When orthorhombic yttrium monocarbide (YC) (Cmcm, No. 63) is calculated with r2SCAN+SOC, the ΔEf is -0.10 eV per atom.